Computed values

otherwise clean GaSb(110), reaction AsH2C(CH3)3(g) + CH3* → AsHC(CH3)3* + CH4(g) (exchange with a surface group; the molecule's H atom bonds to the surface group's C atom, and the rest of the molecule stays on the surface) at a surface Ga atom, a neighbouring Sb bears H, 1.58 nm² cell
functional: r2SCAN+rVV10
d(H–C) at the TS (bond formed): 1.44 Å
TS bond length of the As–H bond that is cleaved: 1.84 Å
TS bond length of the Ga–C bond that is cleaved: 2.18 Å
lower bound on the imaginary frequency of the transition state: 1180 1/cm